Calculated properties

Within derived from HSE06, and from the study of self-trapping (r2SCAN, with the carrier's self-interaction removed), with any spin-orbit correction, Cs₂Rb₂NaSnWO₃F₉ [R3m] is found to have a calculated band gap, with any spin-orbit shift, less the depth of the self-trapped electron's level of 1.37 eV. La₂TeO₆ (lanthanum orthotellurate) [P321] was studied in derived from HSE06, and from the study of self-trapping (r2SCAN, with the carrier's self-interaction removed), with any spin-orbit correction, where its calculated band gap, with any spin-orbit shift, less the depth of the self-trapped electron's level equals 1.89 eV. Within derived from HSE06, and from the study of self-trapping (r2SCAN, with the carrier's self-interaction removed), with any spin-orbit correction, KTaMoO6 [Cc] is found to have a calculated band gap, with any spin-orbit shift, less the depth of the self-trapped electron's level of 2.07 eV. Within derived from HSE06, and from the study of self-trapping (r2SCAN, with the carrier's self-interaction removed), with any spin-orbit correction, pseudobrookite-type magnesium dititanate is found to have a calculated band gap, with any spin-orbit shift, less the depth of the self-trapped electron's level of 3.64 eV. Within derived from HSE06, and from the study of self-trapping (r2SCAN, with the carrier's self-interaction removed), with any spin-orbit correction, Rb₂CaHgF₆ [P2₁/c] is found to have a calculated band gap, with any spin-orbit shift, less the depth of the self-trapped electron's level of 2.17 eV. Within derived from HSE06, and from the study of self-trapping (r2SCAN, with the carrier's self-interaction removed), with any spin-orbit correction, RbNaLiTlF6 [P21] is found to have a calculated band gap, with any spin-orbit shift, less the depth of the self-trapped electron's level of 2.26 eV.